Simulation summary

Q: What does DFT-r2SCAN give for a neutral N-site vacancy (site 3 of 3) in GaInScN3 (C2, monoclinic) (36-atom supercell, elemental reference states)?
A: The formation energy E_f is 3.0 eV.

Task: estimate the HSE06+D3(BJ) result for a neutral Te-site vacancy in ordered HfS0.5Se1.25Te0.25 (Pm, monoclinic) (48-atom supercell, elemental reference states) (remark: doubtful: it includes the strain energy of another functional's geometry).
Answer: formation energy E_f 3.4 eV

Q: What does DFT-HSE06 give for a neutral Au-on-Ga antisite defect in GaAu2Ba5 (I4/mcm, tetragonal) (32-atom supercell, elemental reference states) (remark: doubtful: it includes the strain energy of another functional's geometry)?
A: The formation energy E_f is -0.7 eV.

Q: What does DFT-HSE06 give for a neutral Au vacancy (site 2 of 4) in YTiAu6 (Pmm2) (32-atom cell, from the pure elements) (remark: doubtful: it includes the strain energy of another functional's geometry)?
A: The formation energy E_f is 1.4 eV.

Q: What does SevenNet-l3i5 (machine-learned potential) give for a neutral Pd-on-Bi antisite defect in Bi2AgPd9 (P4/mmm, tetragonal) (24-atom supercell, elemental reference states)?
A: The formation energy E_f is 1.2 eV.

Task: estimate the PET-OMat-S (machine-learned potential) result for a neutral Pd-on-Ni antisite defect (next to 12 Ni) in Ni7Pd (Fm-3m, cubic) (Ni-rich limit, 32-atom supercell).
Answer: formation energy E_f -0.3 eV

Q: What does AM05 give for a neutral Ge-on-Cu antisite defect (site 1 of 3) in Cu5Ge (Cmmm, orthorhombic) (Ge-rich limit, 36-atom supercell) (remark: doubtful: it includes the strain energy of another functional's geometry)?
A: The formation energy E_f is 0.6 eV.

Q: What does r2SCAN+D3(BJ)-ATM give for neutral interstitial B in HgPd5As (P4/mmm, tetragonal) (28-atom supercell, elemental reference states)?
A: The formation energy E_f is 0.7 eV.

Task: estimate the DFT-r2SCAN result for a neutral In-site vacancy in Ga2In2Ca (I4/mmm, tetragonal) (25-atom supercell, elemental reference states).
Answer: formation energy E_f 0.4 eV

Task: estimate the PET-OMat-S (machine-learned potential) result for a neutral N vacancy in Ti3AlCN (P-3m1) (48-atom cell, from the pure elements).
Answer: formation energy E_f 3.6 eV

Task: estimate the DFT-HSE06 result for a neutral F-site vacancy in SnLiRbF6 (P312, trigonal) (27-atom supercell, elemental reference states).
Answer: formation energy E_f 4.8 eV

Task: estimate the DFT-PBEsol result for a neutral Nb-on-Ru antisite defect (site 1 of 3) in Al4Ni3Ru3Nb2 (P1, triclinic) (36-atom supercell, elemental reference states) (remark: doubtful: it relaxed to a cell whose proportions differ from the given one's by over 8%).
Answer: formation energy E_f 1.0 eV

Task: estimate the vdW-DF-cx result for neutral interstitial H in Hf6O (R-3, rhombohedral) (O-rich limit, 28-atom supercell) (remark: doubtful: it includes the strain energy of another functional's geometry).
Answer: formation energy E_f -0.5 eV

Q: What does DFT-PBEsol give for a neutral Mo-site vacancy in MoSiC2 (P-4m2, tetragonal) (32-atom supercell, elemental reference states)?
A: The formation energy E_f is 2.2 eV.

Q: What does DFT-PBEsol give for a neutral Ga-site vacancy (site 2 of 5) in AlGa5N5As (P3m1, trigonal) (48-atom supercell, elemental reference states) (remark: doubtful)?
A: The formation energy E_f is 3.3 eV.

Task: estimate the r2SCAN+SOC result for neutral interstitial B in CoRhZr4 (I422, tetragonal) (24-atom supercell, elemental reference states) (remark: doubtful: it includes the strain energy of another functional's geometry).
Answer: formation energy E_f -0.2 eV